At the DFT (r2SCAN) level, the Pd3Si-terminated Fe2P-type Pd2Si(0001) / 4 atomic planes of hcp Ru(0001) / Pd3Si-terminated Fe2P-type Pd2Si(0001) junction (listed from the bottom up, matched at 3:19:3 surface cells, strained by up to 3.3%, each crystal's close-packed rows turned from the last one's by 3° then 3°, the two leads aligned) (remark: an idealized interface; a lower structure may exist) shows an interlayer spacing (between the lower Pd2Si and the Ru) of 2.32 Å, a minimum interatomic distance d_min(Si–Ru) from the lower Pd2Si slab to the Ru layer of 2.37 Å and a minimum interatomic distance d_min(Pd–Ru) from the lower Pd2Si slab to the Ru layer of 2.67 Å. At the DFT (r2SCAN) level, O at a vacancy trap on the Hf sublattice of hafnium nitride (Fm-3m, #225) (oxygen with 3 Hf and 4 N in its coordination shell) shows a net Bader charge of oxygen of -1.14 e and a Bader atomic volume of oxygen of 9.8 Å3. According to PBEsol on HSE06 geometries, the O-Al pair (O_i–Al_Si) in β-silicon nitride (P63/m, #176) (charge +1, spin 1, about C1 symmetry, nucleus: Si with 4 N at 1.72 to 1.74 Å, 3.49 Å from the atom with the most spin) (remark: the isotropic part lacks core polarization) has a Si-29 contact hyperfine constant of 7.57 MHz and an anisotropic ²⁹Si hyperfine constant b (A∥ = a + 2b) of 0.18 MHz. According to RPBE//rev-vdW-DF2, the reaction C6H6* → cyclo[CCHCHCHCHCH]* + H* on Si-terminated Mo3Si(110) (remark: not checked against measurements) has a reaction energy for separately adsorbed reactants and products of 0.76 eV.